ScZn3GaO6 [R3m], neutral O vacancy (site 3 of 6), 33-atom cell, from the pure elements; LDA (remark: doubtful: it includes the strain energy of another functional's geometry); formation energy 4.79 eV
NaIO3 [Pnma], (100) surface, 12.8 Å film; r2SCAN; electron affinity χ 3.32 eV
Sc<sub>4</sub>GeC<sub>2</sub>Bi [P-6m2, #187]; r2SCAN; cell parameter a 3.399 Å; lattice parameter c 14.24 Å
AlCu<sub>4</sub>Sc<sub>5</sub> [P4/mmm, #123]; PET-MAD-S 1.6 (machine-learned potential); wavenumber of the lowest-lying optical phonon at the Brillouin zone centre (negative if imaginary) 61.33 cm⁻¹
ordered In<sub>0.4</sub>Al<sub>0.6</sub>N [I-4m2, #119], neutral V<sub>N</sub> center (site 3 of 3), 50-atom supercell; TASK; calculated width of the largest electronic gap close to E<sub>F</sub> 2.898 eV; calculated gap between the highest occupied and lowest unoccupied levels 0.000 eV
Sr2H3B5O11 [C2], neutral H vacancy (2-fold site), 42-atom cell; HSE06; average outward displacement of the defect's nearest neighbors 0.050 Å; largest atomic shift in the host crystal 2.053 Å
Ir<sub>2</sub>NbTiY [I-4m2, #119]; PBEsol; bulk elastic modulus 170 GPa
BiSbO4 [I41/a]; r2SCAN (remark: doubtful: the cell is unstable against strain in DFT); C11 206.2 GPa; C12 143.9 GPa; C13 81.88 GPa; C33 172.8 GPa; C44 30.17 GPa
MnTiSb [P4/nmm, #129], (100) slab, 4.1 Å thick film; r2SCAN; E<sub>vac</sub> − E<sub>F</sub> 4.03 eV
Sr3Sc2O6 [I4/mmm], K substituting for Sr (8-fold site), 1 in 9; PBEsol (remark: doubtful); total magnetization of the cell 0.250 μ_B; largest atomic spin magnetic moment 0.021 μ_B
PuCl<sub>3</sub> [P6<sub>3</sub>/m, #176], Ti<sub>Pu</sub> center, 1 out of 6; PBEsol (remark: doubtful); electronic density of states near the Fermi level (within about 0.4 eV) 1.582 states/eV per atom; near-E<sub>F</sub> spin polarization 99.37 %
CrRh [P4/mmm], (110) surface, 5.5 Å film; BLYP; magnetic moment per atom 1.46 μ_B/atom
Tl4ZrTe4 [C2/m], neutral Te vacancy (next to 4 Tl and 2 Zr), 27-atom cell, from the pure elements; HSE06 (remark: doubtful: it includes the strain energy of another functional's geometry); formation energy 2.19 eV
Ni<sub>2</sub>PdCo<sub>4</sub> [Cm, #8]; PET-OMat-S (machine-learned potential); volume 11.6 Å³ per atom
MoHfSb<sub>4</sub> [Cm, #8], (010) slab, 5.4 Å thick film; r2SCAN; surface energy γ 1.24 J m⁻²
W3Mo2S10 [Cm], sheet, 2 layers; r2SCAN+D3(BJ)-ATM (remark: doubtful); ionization potential (IP) 5.51 eV
Hf3ZrCN2 [R3m], (11-20) surface, 4.8 Å film; HSE06; calculated band-gap energy 0.00 eV
GaIr<sub>4</sub>Sc<sub>5</sub> [P4/mmm, #123]; HSE06; calculated gap between the highest occupied and lowest unoccupied levels 0.000 eV
SrCuMnTe3 [P21/m], neutral Te vacancy (next to 3 Cu and 1 Mn), 24-atom cell; HSE06; total magnetization of the cell 17.96 μ_B; largest atomic spin magnetic moment 4.436 μ_B
AlTi<sub>7</sub> [Fm-3m, #225], neutral V<sub>Ti</sub> center (next to 2 Al and 10 Ti), Ti-rich case, periodic cell with 32 atoms; PET-OMat-S (machine-learned potential); formation energy 2.00 eV
Ti3MoC4 [R-3m], neutral Mo vacancy, 32-atom cell; HSE06; electronic density of states near the Fermi level (within about 0.4 eV) 0.177 states/eV per atom
CaSe<sub>2</sub>O<sub>5</sub> [C2/c, #15]; BEEF-vdW; calculated lowest direct band-gap energy E<sub>dir</sub> 3.926 eV
CuPd<sub>3</sub>Pt<sub>2</sub> [P4/mmm, #123]; r2SCAN; volume 14.5 Å³ per atom
ordered In<sub>0.25</sub>Ga<sub>0.75</sub> [I4/mmm, #139], (100) slab, 10.2 Å thick film; r2SCAN; average nearest-neighbor distance ⟨d<sub>NN</sub>⟩ 2.897 Å; film thickness (nucleus to nucleus) 8.963 Å; minimum interatomic distance 2.791 Å
Ga<sub>4</sub>Cu<sub>3</sub>La [P4/mmm, #123]; r2SCAN+SOC; electronic density of states near the Fermi level (within about 0.4 eV) 0.427 states/eV per atom
Bi<sub>3</sub>Pd<sub>2</sub>Sr<sub>2</sub>, slab model of the (100) surface, approximately 11 Å thick, indexed in the ordered unit cell, with Sb on the outermost Bi sites; HSE06; calculated band-gap energy 0.00 eV
SnAuCu [F-43m, #216], (110) slab, 4.3 Å thick film; r2SCAN; calculated band-gap energy 0.00 eV
Zn<sub>5</sub>CdTe<sub>6</sub> [P3m1, #156], neutral V<sub>Zn</sub> center (site 5 of 5), relative to the pure elements, supercell of 36 atoms; r2SCAN+SOC (remark: doubtful: it includes the strain energy of another functional's geometry); formation energy 2.39 eV
Ni<sub>7</sub>V [Amm2, #38]; HSE06; calculated band-gap energy 0.00 eV
Sb<sub>2</sub>SeTe<sub>2</sub> [P2/m, #10]; HSE06+D3(BJ) (remark: doubtful: the gap is so narrow that the bands may be inverted); direction-averaged hole mass m<sub>h</sub> (harmonic mean) 0.047 m_0
TiAl<sub>4</sub>GeO<sub>10</sub> [Amm2, #38], Si<sub>Al</sub> center (site 2 of 2), dopant: Si, 8.33%; r2SCAN; cell parameter a 9.587 Å; b lattice parameter 3.561 Å; lattice parameter c 9.340 Å; ⟨d<sub>NN</sub>⟩ (dopant site, 6-fold coordination) 1.822 Å; relative change in volume per atom -0.345 %
IrPtGe4 [I41/amd], (110) surface, 4.2 Å film; PBEsol; electronic density of states near the Fermi level (within about 0.2 eV) 0.477 states/eV per atom